DFT results

r²SCAN predicts that As3 Ge4 Ru3 (111) (Im-3m, cubic) has a work function Φ of 4.62 eV.
r²SCAN predicts that Pt3 Ta1 (001) (Pmmn, orthorhombic) has a work function Φ of 5.24 eV.
r²SCAN gives Rh1 W1 (101) (P4/mmm, tetragonal) a work function Φ of 5.11 eV.
GGA-PBEsol gives Al4 Cu3 Si4 (010) (Ibam, orthorhombic) a work function Φ of 4.67 eV.
r²SCAN gives Nb3 W1 (331) (Fm-3m, cubic) a work function Φ of 4.17 eV.
r2SCAN+rVV10 gives the (001) surface of Sc4Se3S2 (C2/m) a work function Φ of 3.94 eV.
r²SCAN predicts that B1 Hf5 Si3 (11-22) (P6_3/mcm, hexagonal) has a work function Φ of 3.80 eV.
r²SCAN predicts that the (010) surface of Pd3CuH4 (Pbam) has a work function Φ of 5.21 eV.
r²SCAN predicts that the (111) surface of LaIr2B2 (Fddd) has a work function Φ of 2.60 eV.
r2SCAN+rVV10 predicts that C2 Nb1 Y2 (0001) (P-3m1, trigonal) has a work function Φ of 4.18 eV.
r²SCAN gives La3 Pd3 Se4 (210) (I-43d, cubic) a work function Φ of 3.16 eV.
r²SCAN predicts that Au2 Be3 (001) (Cmcm, orthorhombic) has a work function Φ of 5.02 eV.
r²SCAN gives the (213) surface of ThSi2-type BaGe2 (I41/amd) a work function Φ of 2.79 eV.
r2SCAN+rVV10 predicts that Sb1 Sn2 (01-11) (P-3m1, trigonal) has a work function Φ of 4.24 eV.
r²SCAN gives Re2 Ti1 W1 (12-38) (R-3m, rhombohedral) a work function Φ of 4.14 eV.
r²SCAN gives K4 Pt1 Rb4 (100) (I4/m, tetragonal) a work function Φ of 2.25 eV.